DFT results

- RhTa₅ (No. 123): PBEsol volume 16.9 Å³ per atom